First-principles data

formula; symmetry; system; functional; remark; result
SiCl2 on α-quartz SiO2(0001) with 9.7 geminal silanols per nm²; -; coverage 0.70 × 10¹⁴ cm⁻², molecular state; HSE06-D3//r²SCAN+rVV10; the same calculation in r2SCAN+rVV10 missed its lab check; adsorption energy, defined as E(adsorbate/surface) − E(surface) − E(free adsorbate) -0.85 eV
parallel bilayer of Bi2Se3 on InSe in AbbA CaBcA stacking; -; stacking order: bottom → top, anions: uppercase, in-plane lattices: strained to match; rev-vdW-DF2; not checked against measurements; "out-of-plane potential difference (top minus bottom, in vacuum) 1.4 mV; interlayer shear phonon frequency with the layers treated as rigid 12.4 cm⁻¹; wavenumber of the rigid-layer breathing mode 21.6 cm⁻¹"
AlH(CH3)Cl* → AlHCl* + CH3* on Al/Ir-terminated IrAl(110); -; -; harmonic transition-state theory on optB88-vdW//rev-vdW-DF2; "the same calculation in rev-vdW-DF2 missed its lab check on barriers; a bond is so stretched that an adsorbate may be little more than its pieces"; "200 °C forward rate constant, log10(k/s⁻¹) 3.6; 300 °C forward rate constant, log10(k/s⁻¹) 5.1; 400 °C forward rate constant, log10(k/s⁻¹) 6.2; log10 of the site-normalized backward rate constant in s⁻¹ at unit coverages, 300 °C 5.9"
LaF3(0001) surface; -; ligand transfer F* + Si(CH3)4 → CH3* + SiF(CH3)3, which hands CH3 to a top La atom (originally bonded to 9 F), 1.33 nm² surface cell; rev-vdW-DF2//r²SCAN+rVV10; not checked against measurements; binding energy of the reactant on the surface before reaction (negative if bound) -0.37 eV
gas-phase reaction Ba(dmap)2 + H2O → Ba(OH)(dmap) + Hdmap; -; dmap: 1-dimethylamino-2-propoxo; ωB97M(2)//PBE0-D3(BJ); "not checked against measurements; the saddle lies below the separated products; the reactants first form a complex; the barrier from the reactants' complex may be much higher"; enthalpy of activation, ΔH‡, at T = 298 K for a single step, with separated reactants as the zero of enthalpy -73.9 kJ/mol
organosilicate glass (SiCOH) with one methyl group to three Si (modelled as Si30C10O55H30); -; one H2O molecule; transition-state theory on r²SCAN+rVV10; "not checked against measurements; the glass is a bond-switching model; uncertain by an order of magnitude or more; a real film may be far more permeable; in some cells one of the path's saddles is unconfirmed, so the barrier may be too low, or a lower path may be missing"; "log10 permeability in mol/(m s Pa) at 200 °C (dilute-gas limit, median of 5 cells) -15.3; log10 permeability in mol/(m s Pa) at 400 °C (dilute-gas limit, median of 5 cells) -15.1"
monoclinic ZrO2; P21/c; substitutional fluorine on the oxygen site next to a hydrogen interstitial defect, C1-symmetric defect at the 3-fold O site, q = 0; RPBE at r²SCAN's lattice; -; "H–Zr separation averaged over 2 neighbours of the defect's hydrogen atom (72-site supercell, single-k-point sampling) 2.043 Å; F–H bond length at the defect (72-site supercell, single k-point) 2.157 Å"
Si0.5Ge0.5(100)-(2×1) with the dangling bond of each dimer atom saturated by one Cl; -; reaction Si2H6 → SiH2(SiH3)* + H* (opening one of the surface's Si-Ge bonds), 1.22 nm² supercell; optB88-vdW//r²SCAN+rVV10; "not checked against measurements; one random arrangement of the alloy"; adsorbed-product state energy with respect to the isolated reactants (with annealing of the surface) 0.16 eV
ZrRhGe; Pnma; r2SCAN structure, axes b < a < c; PBEsol + Boltzmann transport with a constant mean free path; not checked against measurements; "orbital contribution to the transverse MR ratio (3-axis avg., B·λ = 100 T·nm) 1.1 %; orbital contribution to the transverse MR ratio (3-axis avg., B·λ = 1000 T·nm) 30 %; orbital magnetoresistance with field parallel to current (average of three axes, B times mean free path = 100 T nm) 0.47 %; orbital magnetoresistance with field parallel to current (average of three axes, B times mean free path = 1000 T nm) 14 %"
β-Si3N4(0001) (NH2: 6.0 nm⁻², NH: 6.0 nm⁻²); -; "band of the antisymmetric C-H stretch of CH3 bonded to N (the higher in wavenumber of 2 such; one mode per cell) at the reacting site after the step N-H* + Hf(NEtMe)4 → N-Hf(NEtMe)3* + HNEtMe, cell area 1.5 nm²"; rev-vdW-DF2; "not checked against measurements; the product may have lower forms"; IR band intensity per simulation cell (electric field along the surface normal) 0.0 km/mol
Si(100)-(2×1) with one OH and one H on each dimer, all OH on the same side of the dimer row; -; etch step (*Si)2(*SiH)Si(OH) + HBr(g) → (*Si)2SiBr(OH) + *SiH2 (HBr breaking the Si-Si dimer bond), 1.18 nm² surface cell; rev-vdW-DF2//r²SCAN+rVV10; not checked against measurements; "binding energy of the reactant on the surface before reaction (negative if bound) -0.48 eV; energy change from the separated reactants to the product -0.93 eV"
MoP; P-6m2; unsupported Ø 0.76 nm nanowire with [0001] axial orientation, made, wire stoichiometry Mo5P5, 10 atoms in the 1D unit cell, temperature 300 K, axial current flow; RPBE on rescaled r²SCAN geometries; "not checked against measurements; functionals differ widely on its moments"; "ballistic conductance for a Fermi level shift of -0.2 eV 3.84 G₀; ballistic conductance for a Fermi level shift of -0.1 eV 3.61 G₀; ballistic conductance for a Fermi level shift of +0.1 eV 2.50 G₀; ballistic conductance for a Fermi level shift of +0.2 eV 2.58 G₀"
amorphous oxide of In and Ga in the atomic ratio 1:1; -; "O atom (bonded to 3 In; 3.29 Å from the defect) at an O vacancy (charge 0; the missing O was bonded to 2 In and 1 Ga; nearest metals Ga at 1.7 Å, In at 1.9 Å, In at 2.0 Å, Ga at 3.7 Å and In at 3.7 Å)"; r²SCAN; "such values missed their lab check; a learned potential made the glass; the structure isn't a minimum in HSE06"; "¹⁷O quadrupolar coupling constant C_Q 5.79 MHz; electric field gradient asymmetry parameter 0.55"
gas-phase reaction B(NCO)3 → B(NCO)2 + NCO; -; -; PBE0-D3(BJ); -; "B-L bond length in the reactant (L = leaving ligand, bound through N) 1.424 Å; total Wiberg-Mayer bond order to the leaving ligand 1.06; compliance-based force constant of the bond that breaks 510 N/m; Q_Bader(L), L = leaving ligand, reactant geometry -0.78 e; bond snapping energy (electronic, unrelaxed fragments) 573 kJ/mol"
OsO4 + BH3 → OsH(O)3(BH2O) addition transition state in the gas phase; -; step 2 of 2 along the singlet reaction coordinate; ωB97X-D3(BJ); -; "interatomic distance R(B-H) for the bond cleaved during the reaction 1.81 Å; Mayer bond order of the reaction's scissile B–H bond 0.19; Os–H distance (bond formed in the reaction) 1.71 Å; Mayer bond order for the osmium–hydrogen bond established in the course of the reaction 0.67; B–O distance (bond formed in the reaction) 1.40 Å; Mayer bond order for the boron–oxygen bond established in the course of the reaction 1.01"
(2×2) phase of fcc-site O on Ir(111) at 1/4 ML coverage; -; "C atom (in C3H5O; bonded to 2 H and 2 C) of reacted EtCOOH (split into C3H5O (on Ir and O) and OH (on Ir)), areal coverage of 0.98 per square nanometer"; RPBE ΔSCF on r²SCAN+rVV10 geometries; "not checked against measurements; other products may be lower"; core-level C 1s binding-energy shift (relative to C bonded to 2 H and 2 C in gaseous EtCOOH, after adding the adsorbate-free surface's work function) -1.14 eV